Calculated properties

formula & space group & theory & remark & ΔE_mix vs. Cm Sn2Si4C5Ge and Cm Pb2Si4C5Ge [meV/atom] \\
\hline
SnPbSi4C5Ge & Cm, no. 8 & LDA & doubtful: the cell and its end members may not have kept one structure & 20.22 \\